Task: estimate the RPBE//rev-vdW-DF2 result for CO adsorbed on Co-precovered (2.7 nm⁻²) Si-terminated CoSi2(111) (1.12 nm² surface supercell) (remark: the same calculation in rev-vdW-DF2 missed its lab check on clean surfaces; the program warned about an electronic state).
Answer: E_ad (negative = bound) -1.72 eV and adsorption energy difference from the bare surface (positive if weaker) -0.56 eV

Task: estimate the r²SCAN ΔSCF result for the O atom (of those within 4 Å) whose 1s level changes most at an O vacancy holding one H (charge -1; with two electrons trapped on metals) in amorphous In-Ga oxide (In:Ga = 1:2) (remark: not checked against measurements; a learned potential made the glass; some sites may ionize in a larger cell; most sites are probably less stable than at charge +1).
Answer: site-to-site variation (1σ) in the O 1s core-level shift across 5 sites 0.44 eV

Task: estimate the PBE0-D3(BJ)//ωB97X-D3(BJ) result for the electron-attachment-induced fragmentation of vapor-phase CHFI into CHI⁻ and neutral F (remark: not checked against measurements).
Answer: thermodynamic threshold (T = 0 K) 3.19 eV

Task: estimate the r²SCAN+rVV10 result for 6-atom Cu cluster on H-passivated Si(111) with one H per surface Si atom (most stable configuration found, no reaction with the surface) (remark: this method missed its lab check; a larger cell may hold a lower, longer shape; rests on an intact structure that is metastable against reacting with the surface).
Answer: E/atom above the bulk metal 1.42 eV, per-atom atomisation energy of the adsorbed cluster into gas-phase atoms, leaving the clean slab 2.72 eV, ΔE of fission into supported clusters of size 4 and 2 1.94 eV and ΔE of fission into supported clusters of size 3 and 3 2.32 eV

Q: What does r²SCAN+rVV10 give for FE HfO2(111) (Pca2_1) between Si-terminated NiSi2(111) plates with no voltage across them (6 cation planes thick, fluorite-type NiSi2 strained to fit the film, abrupt single-domain model, polarization counted from cubic fluorite, at the interface that the polarization points away from) (remark: not checked against measurements; the electrode is strained by up to 6.5%; the film reconstructed here)?
A: The N_contacts/A for O(film)–Si(electrode) is 6.7 per nm², the shortest distance from a film oxygen atom to an electrode silicon atom is 1.69 angstrom, the average O–Si contact length (O in the film, Si in the electrode) is 1.74 angstrom, the N_contacts/A for Hf(film)–Si(electrode) is 22.3 per nm², the shortest distance from a film hafnium atom to an electrode silicon atom is 3.09 angstrom and the average Hf–Si contact length (Hf in the film, Si in the electrode) is 3.28 angstrom.

Task: estimate the HSE06 result for Sc_Hf in m-HfO2 (remark: not checked against measurements).
Answer: lowest stable charge state q -1 e

Task: estimate the r²SCAN+rVV10//rev-vdW-DF2 result for the reaction TaCl5(g) + 2 SiCl4(g) + 13/2 H2(g) → TaSi2(s) + 13 HCl(g) (remark: this method missed its lab check, putting depositions too far uphill).
Answer: reaction energy without zero-point or thermal corrections 9.00 eV, reaction free energy at 200 °C with each gas at 1 bar 6.38 eV, reaction free energy at 300 °C with each gas at 1 bar 5.82 eV and reaction free energy at 400 °C with each gas at 1 bar 5.28 eV

Q: What does ωB97X-D3(BJ) give for the gas-phase reaction Mo(MeCp)(CO)2(NO) + C6H5OH → Mo(OC6H5)(CO)2(NO) + MeCpH (second reactant: a molecular model of a phenolic hydroxyl; surface modeled: an oxidised carbon mask, or a resist; MeCpH: 1-methylcyclopentadiene) (remark: the new group bends back onto the metal, which a surface may not allow)?
A: The length of the newly formed Mo–O bond in the first product is 2.05 angstrom, the MBO(Mo–O) for the new bond in the first product is 0.59 and the Hirshfeld partial charge on the Mo atom of the first product is 0.46 e.

Q: What does HSE06 (partly with r²SCAN force constants) + T-matrix and Boltzmann transport give for B_C in zincblende SiC (defects of charge -1, ignoring scattering from mobile carriers) (remark: the same calculation in r2SCAN missed its lab check on dopants that give free carriers; the defect's scattering is probably a little low; the change in the bonds probably reaches beyond the atoms calculated)?
A: The critical defect density n_c for a 10% loss of lattice thermal conductivity (LTC) at 300 K is 8.9e+19 cm^-3.

Task: estimate the transition-state theory on r²SCAN+rVV10 (no better than guessing on published processes) result for the initial uptake of dicarbonyl(cyclopentadienyl)(ethyl)ruthenium with no inhibitor on clean Ru(0001) surface versus an a-HfO2 surface with 6.7 OH groups per nm² (p_precursor = 10 Pa) (remark: this method missed its lab check on sticking probabilities; first steps on ideal surfaces, not a film's selectivity; one patch of a glass that a learned potential made; this approach missed its lab check on selectivity; uptake on HfO2 may be too high; uptake on Ru(0001) may be too high).
Answer: orders of magnitude by which uptake on Ru(0001) is faster than on HfO2 at 150 °C 9.5, orders of magnitude by which uptake on Ru(0001) is faster than on HfO2 at 250 °C 8.8 and orders of magnitude by which uptake on Ru(0001) is faster than on HfO2 at 350 °C 8.3

Q: What does r²SCAN+rVV10 give for WF6 on O-precovered Mo(110) (half monolayer, threefold hollows, 2×1 periodicity) (molecularly adsorbed at 0.89 per nm²)?
A: The surface distortion energy is 0.50 eV, the deformation energy of the adsorbate is 2.98 eV, the adsorbate-surface interaction energy relative to the deformed fragments is -4.35 eV and the E_c^nl contribution to E_ads is -0.51 eV.

Task: estimate the rev-vdW-DF2//r²SCAN+rVV10 result for the reaction SiH4 → SiH3* + H* on amorphous Al2O3 with 7.2 OH per 100 Å² of surface (1.11 nm² surface unit cell) (remark: r2SCAN+rVV10 missed its lab check on barriers; one patch of a glass that a learned potential made; the slab has a lower form).
Answer: E_TS relative to the separated reactants 0.57 eV

Q: What does HSE06 on r²SCAN+rVV10 geometries give for a 180° domain wall on the (010) plane of Pca2_1 Hf0.625Zr0.375O2 (tetragonal pattern flipped at the wall, polar layers unshifted, local structure as in the Pbca phase, one random solid-solution snapshot, N = 168 sites) (remark: not checked against measurements)?
A: The domain wall formation energy per unit area is -7 mJ/m² and the mean barrier for the wall to move one step, held flat (with oxygen crossing the cation plane) is 276 mJ/m².

Q: What does optB88-vdW//rev-vdW-DF2 give for the reaction AlHF2* → AlF2* + H* on Al/Ni-terminated NiAl(110) (remark: this method puts whole depositions too far uphill)?
A: The energy change of the surface reaction, each species adsorbed on its own is -0.08 eV.

Task: estimate the r²SCAN+rVV10 result for the reaction O-H* + Mo(NtBu)2(NMe2)2 → O-Mo(NtBu)2(NMe2)* + HNMe2 (Mo(NtBu)2(NMe2)2 = bis(tert-butylimido)bis(dimethylamido)molybdenum) on β-Si3N4(0001) with 6.0 OH and 6.0 NH per nm² (1.50 nm² cell) (remark: this method missed its lab check on barriers; a lower path may exist; the saddle may be that of another motion; the slab has a lower form).
Answer: activation energy from the adsorbed state 0.07 eV and E_TS relative to the separated reactants -1.04 eV

Task: estimate the r²SCAN-D4//ωB97X-D3(BJ) result for the reaction ZrHCl2(g) + e⁻ → ZrHCl⁺(g) + Cl⁻(g) + e⁻ (remark: not checked against measurements).
Answer: thermodynamic threshold (T = 0 K) 8.85 eV

Q: What does ωB97M-V//ωB97X-D3(BJ) give for the gas-phase ion-pair formation e⁻ + BH3(OMe2) → BH2(OMe2)⁺ + H⁻ + e⁻ (remark: not checked against measurements)?
A: The thermodynamic threshold (T = 0 K) is 8.53 eV.

Q: What does rev-vdW-DF2 give for AlH(CH3)2Cl on the mixed aluminum/iridium-terminated IrAl (110) surface (remark: this method missed its lab check; a bond is so stretched that an adsorbate may be little more than its pieces)?
A: The formation energy w.r.t. Al(s) + CH4(g) + HCl(g) + H2(g) is -2.32 eV.

Q: What does PBEsol on r²SCAN+rVV10 geometries give for La in place of Hf paired with a vacancy of O at the 180° domain wall on (100) in polar orthorhombic (Pca21) HfO2 (with the tetragonal pattern kept and the polar layers in register, charge +1, defect at (0, 0, 0) and (0.25, -0.25, -0.25) of the non-polar parent's cell, 3-fold O site, one defect per 51 Å² of wall) (remark: not checked against measurements; the wall slides freely from some places; the fixed cell favours places midway through a step; the wall is held partway through a step, so it depends on the defects' spacing; uncorrected for its images' field, which can attract the wall)?
A: The defect–wall interaction energy, with attraction counted as positive is 0.159 eV.

Task: estimate the r2SCAN result for a Ga atom (neighbours O at 1.82, 1.83, 1.88 and 1.91 Å; nearest metal Zn at 2.75 Å; 4.31 Å from the defect) at an O vacancy holding one H (charge 0; as H on metal; the missing O was bonded to 2 Ga and 1 Zn; nearest metals Ga at 1.9 Å, Ga at 2.0 Å, Ga at 2.5 Å, Zn at 2.5 Å and Zn at 3.1 Å) in amorphous Ga-Zn oxide (Ga:Zn = 1:5) (remark: a learned potential made the glass; this form is never the stable one in HSE06).
Answer: site-projected s spin magnetisation (PAW sphere) -0.002 electrons, n_p↑ − n_p↓ within the atomic PAW sphere -0.003 electrons and net spin of d character in the atom's projector augmented-wave sphere 0.000 electrons

Q: What does r2SCAN give for Cl substituting for Ni at the metastable form of the coincidence interface of NiAl(110) with N-terminated wurtzite AlN(000-1) (minimum-energy site, areal solute density 1/0.93 nm⁻², commensurate 8:11 surface cells, θ = 12.4°, ε(AlN) = 3.7%, -2.7%) (remark: an idealized interface, with no sites tried inside the AlN; the clean interface may be only metastable)?
A: The distance from the Cl solute to the nearest Al atom is 2.25 angstrom, the distance from the Cl solute to the nearest Ni atom is 2.27 angstrom, the distance from the Cl solute to the nearest N atom is 2.82 angstrom, the Bader charge on the Cl solute atom is -0.88 e and the Voronoi polyhedral volume of the Cl solute atom is 16.0 Å3.

Task: estimate the TASK on r²SCAN+rVV10 geometries result for a shorted capacitor of polar (Pca21) Hf0.5Zr0.5O2 (001) between Mo(110) electrodes (8 cation planes thick, ordered alloy, at +2% biaxial strain, bcc Mo strained to fit the film, abrupt single-domain model, polarization counted from cubic fluorite) (remark: the same calculation in r2SCAN+rVV10 missed its lab check; includes any change in the interface's bonding).
Answer: electron barrier change ΔΦ_n upon polarization switching (away from the electrode minus toward it) 0.11 eV

Q: What does transition-state theory on optB88-vdW//r²SCAN+rVV10 (no better than guessing on published processes) give for the initial uptake of tetrakis(tert-butoxo)hafnium with no inhibitor on W(110) (bare) against a-Si3N4 terminated by NH2 at 4.3 per nm² and NH at 4.3 per nm² (p_precursor = 10 Pa) (remark: r2SCAN+rVV10 missed its lab check on sticking probabilities; first steps on ideal surfaces, not a film's selectivity; one patch of a glass that a learned potential made; the slab has a lower form; this approach missed its lab check on selectivity; uptake on W(110) may be too high)?
A: The orders of magnitude by which uptake on W(110) is faster than on Si3N4 at 150 °C is 0.0, the orders of magnitude by which uptake on W(110) is faster than on Si3N4 at 250 °C is 0.3 and the orders of magnitude by which uptake on W(110) is faster than on Si3N4 at 350 °C is 1.7.

Task: estimate the HSE06 result for shandite-type Pb2Rh3S2 (geometry optimized at the r²SCAN level).
Answer: areal ballistic conductance for transport normal to the (0001) plane 0.261 ×10¹⁵ S/m², areal ballistic conductance for transport normal to the (10-10) plane 0.315 ×10¹⁵ S/m², areal ballistic conductance for transport normal to the (11-20) plane 0.318 ×10¹⁵ S/m² and areal ballistic conductance for transport normal to the (10-11) plane 0.318 ×10¹⁵ S/m²